At the DFT (r2SCAN) level, Sc3ZnC (scandium zinc carbide) (Imma) shows a reflectivity at 450 nm of 49 %, a reflectivity at 550 nm of 47 %, a reflectivity at 633 nm of 41 % and a reflectivity at 650 nm of 41 %.
According to DFT (r2SCAN), HfRhZn3 intermetallic (P2_1/m) has a reflectivity at 450 nm of 52 %, a reflectivity at 550 nm of 54 %, a reflectivity at 633 nm of 58 % and a reflectivity at 650 nm of 58 %.
At the DFT (r2SCAN) level, Sr4Cu intermetallic (Pm-3m) shows a reflectivity at 450 nm of 44 %, a reflectivity at 550 nm of 71 %, a reflectivity at 633 nm of 69 % and a reflectivity at 650 nm of 69 %.
According to DFT (r2SCAN), Hf3TiP4 (P3m1) has a reflectivity at 450 nm of 42 %, a reflectivity at 550 nm of 50 %, a reflectivity at 633 nm of 54 % and a reflectivity at 650 nm of 54 %.
At the DFT (r2SCAN) level, AcCmN2 (R-3m) shows a reflectivity at 450 nm of 24 %, a reflectivity at 550 nm of 25 %, a reflectivity at 633 nm of 25 % and a reflectivity at 650 nm of 26 %.
According to DFT (r2SCAN), Sr2RhCu3Sb4 (strontium rhodium copper antimonide) (P-4m2) has a reflectivity at 450 nm of 41 %, a reflectivity at 550 nm of 39 %, a reflectivity at 633 nm of 51 % and a reflectivity at 650 nm of 52 %.
According to DFT (r2SCAN), RhCuZnGa (Pmmm) has a reflectivity at 450 nm of 41 %, a reflectivity at 550 nm of 36 %, a reflectivity at 633 nm of 55 % and a reflectivity at 650 nm of 58 %.
According to r2SCAN+rVV10, AgCu2Se2 (silver copper selenide) (P-3m1) has a reflectivity at 450 nm of 32 %, a reflectivity at 550 nm of 23 %, a reflectivity at 633 nm of 11 % and a reflectivity at 650 nm of 12 %.